DFT results

We ran HSE06+D3 on α-N (Pa-3, cubic) (remark: doubtful: two programs disagree under rev-vdW-DF2) and found that its lattice constant a is 5.543 Å. Experiment gives N (Pa-3) a = 5.644 Å (α, cubic, 4.2 K).
When Hg4Mg4S7Se (P3m1, trigonal) is calculated with TASK, the calculated smallest direct gap is 1.486 eV.